We ran PBE0-D3(BJ) on r2SCAN+rVV10 geometries on the reaction Si-O + CH3OH → Si-OCH3 + H-O of one molecule with one Si-O bond in SiO₂ glass with six Si atoms per OH group (represented by Si₃₆O₇₅H₆) (lowest-lying among such bonds considered) (remark: barely checked against measurements; the glass is a bond-switching model; probably about 0.2 eV too low, to judge by coupled cluster on molecules) and found that its transition-state energy (relative to the free gas and the empty glass) is 0.17 eV.